Computed values

Within PBEsol, Hf$_5$FeS$_6$ [P$\bar{3}$1m, trigonal] (remark: not the ground state) is found to have a formation enthalpy of -1.3 eV per atom.

Within PET-OMat-S (machine-learned potential), TiRh$_2$ [Cmmm, orthorhombic] is found to have a formation enthalpy of -0.7 eV per atom.

Within PBEsol, CaHg$_2$Zn$_2$Te$_5$ [R3m, rhombohedral] is found to have a formation enthalpy of -0.4 eV per atom.

Within PET-OMat-S (machine-learned potential), In$_5$PAs$_3$Sb [R3m, rhombohedral] is found to have a formation enthalpy of -0.2 eV per atom.

Within PBEsol, Pd$_3$FeZn$_2$ [P4/mmm, tetragonal] is found to have a formation enthalpy of -0.4 eV per atom.

AgBi$_3$O$_6$ [P2/m, monoclinic] was studied in r2SCAN, where its formation enthalpy equals -1.0 eV per atom.

TiPtZnIn [F$\bar{4}$3m, cubic] was studied in BEEF-vdW, where its formation enthalpy equals -0.4 eV per atom.

HfAlSi [P$\bar{6}$2m, hexagonal] was studied in r2SCAN+SOC (remark: doubtful: it includes the strain energy of another functional's geometry), where its formation enthalpy equals -0.5 eV per atom.

Within r2SCAN+D3(BJ)-ATM, SbInO$_3$ [Pna2$_1$, orthorhombic] is found to have a formation enthalpy of -1.6 eV per atom.

Within N12, CuSn$_4$ [Ccce, orthorhombic] is found to have a formation enthalpy of -0.1 eV per atom.

SrLuCo$_4$Ge$_4$ [Cmmm, orthorhombic] was studied in optPBE-vdW, where its formation enthalpy equals -0.5 eV per atom.

Ti$_6$In$_2$N [P4/mmm, tetragonal] was studied in PBEsol, where its formation enthalpy equals -0.6 eV per atom.

TaW$_4$Ru [Cmm2, orthorhombic] was studied in MACE-MPA-0 (machine-learned potential), where its formation enthalpy equals 0.0 eV per atom.

Within r2SCAN, Y$_2$Ni$_2$Sn [Immm, orthorhombic] is found to have a formation enthalpy of -0.6 eV per atom.

Within LDA, TiZrSn2As2 [P4mm] (remark: doubtful: it includes the strain energy of another functional's geometry) is found to have a formation enthalpy of -0.5 eV per atom.

SrGa$_2$Te$_4$ [Cccm, orthorhombic] was studied in r2SCAN+SOC, where its formation enthalpy equals -0.9 eV per atom.

Cu$_2$In$_2$S$_3$Te [C2, monoclinic] was studied in HSE06, where its formation enthalpy equals -0.6 eV per atom.

InGa$_2$AlN$_2$P$_2$ [Pm, monoclinic] was studied in PBEsol, where its formation enthalpy equals -0.3 eV per atom.

Within r2SCAN+rVV10, PdNi$_2$Tl [P4/mmm, tetragonal] is found to have a formation enthalpy of 0.1 eV per atom.

NaIF$_2$ [P6$_3$/mmc, hexagonal] was studied in r2SCAN+D3(BJ) (remark: doubtful: it includes the strain energy of another functional's geometry), where its formation enthalpy equals -1.9 eV per atom.

ScNaS$_2$ [R$\bar{3}$m, rhombohedral] was studied in PET-MAD-S 1.6+D3(BJ) (machine-learned potential), where its formation enthalpy equals -2.1 eV per atom.

TaTiW$_6$ [P4/mmm, tetragonal] was studied in PBEsol, where its formation enthalpy equals -0.1 eV per atom.

ZnIn$_2$SiP$_4$ [I$\bar{4}$2m, tetragonal] was studied in r2SCAN+SOC, where its formation enthalpy equals -0.4 eV per atom.

Na2Ni2PdSe4 [C2/m] was studied in r2SCAN+rVV10, where its formation enthalpy equals -0.6 eV per atom.